Simulation summary

## tetragonal In₂GaP₃ (P4̄m2), neutral Ga vacancy defect (VGa), 24-site supercell
HSE06 results
remark: doubtful
total magnetization of the cell: 0.250 Bohr magnetons
largest on-site spin moment: 0.124 Bohr magnetons

## Sc6GeTe2S3 (C2)
PET-OMat-S (machine-learned potential) results
mean atomic volume: 21.0 Å3/atom

## cubic KBaHgSb (F4̄3m), (110)-oriented surface, thickness t = 8.7 Å
GGA-PBEsol results
electron affinity χ: 2.57 eV

## Hf₂TlC MAX phase, Sn substituting for Tl (SnTl), sublattice concentration 1/8
HSE06 results
N(E) within ~0.4 eV of E_F: 0.195 states/eV per atom